LAK on r²SCAN geometries gives an O atom (bonded to 4 In; 2.59 Å from the defect) at interstitial H (charge -1; as H on metal; nearest metals In at 1.9 Å, In at 2.0 Å, In at 2.9 Å, In at 3.0 Å and In at 3.2 Å) in am-In2O3 (remark: such values missed their lab check; a learned potential made the glass; usually not the lowest form at this charge) a ¹⁷O NMR quadrupolar coupling parameter C_Q of 3.14 MHz.
PBEsol on r²SCAN+rVV10 geometries predicts that an m-HfO2 (001) slab in vacuum (P21/c, 6 cation layers) (2 H2O adsorbed on each surface per 26 Å² cell) (remark: not checked against measurements) has a relative energy (references: bulk monoclinic P21/c and free H2O, 0 K) of -38.8 meV per cation.